First-principles data

crystal	space group	functional	result
Sn$_2$BiAsSe$_2$S$_3$	Cm, No. 8	GGA-PBEsol	calculated density 5.667 g/cm3; average nearest-neighbor distance 2.582 Å; unit-cell parameter a 12.57 Å; length of lattice vector b 5.682 Å; cell length c 8.928 Å; ∠(a, c) of the conventional cell 134.5 deg
WCu$_3$	Immm, No. 71	r²SCAN	calculated density 12.38 g/cm3; average nearest-neighbor distance 2.536 Å; unit-cell parameter a 4.145 Å; length of lattice vector b 4.146 Å; cell length c 5.844 Å; average distance from the Cu site to its 12 nearest neighbors 2.666 Å
Pd$_7$Al	I4/mmm, No. 139	r²SCAN	calculated density 10.88 g/cm3; average nearest-neighbor distance 2.718 Å; unit-cell parameter a 3.888 Å; cell length c 15.60 Å; average distance from the Pd site to its 12 nearest neighbors 2.756 Å
Mg$_4$Hf$_4$Cu$_3$AgCd$_4$	P$\bar{4}$3m, No. 215	r²SCAN	calculated density 8.804 g/cm3; average nearest-neighbor distance 2.855 Å; unit-cell parameter a 6.650 Å; average distance from the Cd site to its 8 nearest neighbors 2.880 Å